Computed values

(10$\bar{1}$2)-oriented Na$_7$CaTi$_8$Te$_{16}$ surface [P$\bar{3}$m1, no. 164] by DFT (r2SCAN) → surface energy σ 0.3 J m⁻²
(11$\bar{2}$)-oriented Cs$_8$CrAs$_{14}$O$_4$ surface [C2, no. 5], without spin polarization by r2SCAN+rVV10 → surface energy σ 0.2 J m⁻²
Mo(N3)2 [P-3m1], (0001) surface by DFT (PBEsol) → surface energy σ 0.0 J m⁻²
Li2Hf2IrPtAlSn [R3m], (0001) surface by DFT (r2SCAN) (remark: may be polar) → surface energy σ 1.6 J m⁻²
SrAgBi [Pnma], (210) surface by r2SCAN+rVV10 → surface energy σ 0.7 J m⁻²
Ba3Pb4Ge2 [P-3m1], (01-12) surface by DFT (r2SCAN) (remark: perhaps lowered by a distortion) → surface energy σ 0.5 J m⁻²
(010)-oriented Tl$_4$In$_2$TeSe$_4$ surface [Cmc2$_1$, no. 36] by r2SCAN+rVV10 → surface energy σ 0.4 J m⁻²
(111)-oriented VO surface [Cmcm, no. 63] by DFT (r2SCAN) → surface energy σ 1.8 J m⁻²
CoSi [P21/c], (012) surface, no spin by DFT (r2SCAN) → surface energy σ 2.1 J m⁻²
Mn3NiSi [P213], (201) surface by DFT (r2SCAN) → surface energy σ 1.9 J m⁻²
V9In2Bi [P-3c1], (10-12) surface by DFT (r2SCAN) → surface energy σ 1.9 J m⁻²
(100)-oriented Li$_5$BO$_4$ surface [Pbca, no. 61] by DFT (r2SCAN) → surface energy σ 1.0 J m⁻²